First-principles data

PBE+D3(BJ) run on BiSbSe2Te (R3m), +2.4% biaxial strain in the (0001) plane finished: lattice strain perpendicular to the (0001) planes = -2.708 %
DFT-r2SCAN run on L10 PtZn (P4/mmm, no. 123) finished: density of electronic states g(E) within roughly 0.2 eV on either side of the Fermi level = 0.204 states/eV per atom, ⟨vF⟩ = 12.28 10⁵ m/s
r²SCAN+rVV10 run on O8 Re1 Sn1 Te1 (P3m1, no. 156) finished: density of electronic states g(E) within roughly 0.4 eV on either side of the Fermi level = 0.160 states/eV per atom
DFT-PBEsol run on C2 Ge1 Pb1 (R3m, no. 160) finished: density of electronic states g(E) within roughly 0.2 eV on either side of the Fermi level = 0.322 states/eV per atom, ⟨vF⟩ = 6.398 10⁵ m/s
DFT-r2SCAN run on ordered TiSi₀.₇₅Ge₀.₂₅ (P2/m, no. 10), -1% biaxial strain in the (100) plane finished: maximum first-shell bond length around silicon = 2.998 Å, lattice strain perpendicular to the (100) planes = 1.049 %
rev-vdW-DF2 run on Br2 Mn1 N2 V1 (P6̄m2, no. 187), +1.5% biaxial strain in the (0001) plane, other dimensions held finished: density of electronic states g(E) within roughly 0.2 eV on either side of the Fermi level = 0.486 states/eV per atom, near-EF spin polarization = 33.51 %, maximum site-projected spin moment = 4.228 μ_B, strain energy = 4.756 meV atom⁻¹, average in-plane stress (tensile positive) = 2.873 GPa
DFT-PBEsol run on Co10 Ni1 Pd5 (Pm, no. 6), +1% uniaxial strain along [001] finished: magnetic moment = 1.27 μ_B/atom
DFT-PBEsol run on MgZnGe2O6 (R3), -2.4% uniaxial strain along [11-20], other dimensions held finished: theoretical energy band gap = 3.11 eV
LAK run on As1 Na1 (F4̄3m, no. 216) finished: volume = 35.2 Å3/atom
DFT-PBE run on Al8 Eu1 Sr1 (Cmmm, no. 65), -4.5% biaxial strain in the (001) plane finished: magnetic moment = 0.69 μ_B/atom
rigid-ion Morse (force field) run on GeSi3O8 (Immm), -1.5% biaxial strain in the (001) plane finished: strain energy = 8.485 meV atom⁻¹, average in-plane stress (tensile positive) = -10.80 GPa
HSE06@PBE run on NaNbCl6, sheet, +1.5% biaxial strain in its plane finished: theoretical direct gap Eg,dir = 4.010 eV
DFT (LDA) run on Hf2 Nb1 S8 Zr1 (P4̄2m, no. 111), at 5 GPa (remark: doubtful) finished: density of electronic states g(E) within roughly 0.4 eV on either side of the Fermi level = 0.362 states/eV per atom
DFT-PBE run on MgCuPCl (R3m) finished: density of electronic states g(E) within roughly 0.2 eV on either side of the Fermi level = 0.265 states/eV per atom, ⟨vF⟩ = 6.211 10⁵ m/s
PBE+D3(BJ) run on TaW2SnSe3S5 (P3m1), +2.4% biaxial strain in the (0001) plane (remark: doubtful: the result may owe much to the strain of another method's geometry) finished: density of electronic states g(E) within roughly 0.4 eV on either side of the Fermi level = 0.309 states/eV per atom
DFT-r2SCAN run on AlBNAs (P3m1) finished: ΔHf = -0.70 eV atom⁻¹
DFT-PBE run on PdCoNi2 (P-6m2) finished: theoretical energy band gap = 0.00 eV
r²SCANh run on ordered Zr₀.₇₅Ti₀.₂₅O₂ (C222, no. 21) finished: theoretical energy band gap = 4.27 eV
DFT-PBE run on Cu2ZnSnS4 (I-42m), +0.8% biaxial strain in the (001) plane finished: unit-cell edge length a = 5.511 Å, c = 10.87 Å, D_calc = 4.423 g/cm³, average nearest-neighbor distance ⟨dNN⟩ = 2.351 Å, shortest center-to-vertex distance in the Zn coordination polyhedron = 2.381 Å, maximum first-shell bond length around zinc = 2.381 Å [measured: unstrained Cu2ZnSnS4 (kesterite, I-42m): a = 5.427, c = 10.848 Å (powder, X-ray diffraction), density = 4.54 g/cm³ (powder, measured density, not X-ray, direct density measurement)]
DFT (LDA) run on ordered Cd₀.₅Zn₀.₅Se (P3m1, no. 156) finished: lowest optical phonon frequency at Γ (imaginary shown as negative) = 34.91 cm^-1
DFT-PBEsol run on D022 TaPd₃ (I4/mmm, no. 139) finished: unit-cell edge length a = 3.875 Å, c = 7.952 Å, D_calc = 13.91 g/cm³, average nearest-neighbor distance ⟨dNN⟩ = 2.740 Å [measured: a = 3.89 Å (TiAl3 type (DO22))]
DFT-PBEsol run on Al1 Ga2 N3 (Cmc2₁, no. 36), +1.2% uniaxial strain along [010] finished: unit-cell edge length a = 9.436 Å, b-axis lattice constant = 5.531 Å, c = 5.116 Å, D_calc = 5.186 g/cm³, average nearest-neighbor distance ⟨dNN⟩ = 1.912 Å, shortest center-to-vertex distance in the N coordination polyhedron = 1.891 Å
PET-MAD-S 1.6 (machine-learned potential) run on GaS (gallium(II) sulfide), atomically thin sheet, +1% uniaxial strain in its plane, at right angles to a shortest lattice vector finished: lowest optical phonon frequency at Γ (imaginary shown as negative) = 69.14 cm^-1
DFT (LDA) run on Sb2 Se1 Te2, atomically thin sheet, +1% uniaxial strain along a shortest lattice vector (remark: without LO-TO splitting) finished: ω_max(Γ) = 187 cm^-1